Computed values

ωB97M-V/SMD//B3LYP-D4 gives the aqueous cleavage of the Ge-N bond of GeF3-NH2 (a cluster model of the oxidised surface of a nitride of Ge) by HCl (3 further explicit waters, etchant at 1 mol/L, its parts already together, associative path) (remark: this method missed its lab check) an electronic energy of the fourth transition state relative to the separated reactants (Ge-N breaks and 3 H transfers) of -64.1 kJ/mol and a relative electronic energy of the product complex (separated reactants set to zero) of -146.2 kJ mol⁻¹.
ωB97M-V/SMD//B3LYP-D4 predicts that the aqueous cleavage of the Si-N bond of Si(SiH3)2(NH2)-NHSiH3 (a cluster model of silicon-rich nitride) by water (helped by H3PO4) (with 3 extra explicit water molecules and 1 M etchant, via an associative route) (remark: this method missed its lab check) has a ΔE_elec of hydrogen-transfer TS4 relative to infinitely separated reactants of -83.0 kJ mol⁻¹, a ΔEel for separated reactants → Int4 (adduct) of -92.3 kJ mol⁻¹, an electronic energy of the 5th TS (Si-O bond breaks) minus the sum of the electronic energies of the isolated reactants of -75.2 kJ mol⁻¹, an electronic energy of the 5th intermediate (adduct) minus the sum of the electronic energies of the isolated reactants of -92.2 kJ mol⁻¹ and a relative electronic energy of the product complex (separated reactants set to zero) of -90.7 kJ mol⁻¹.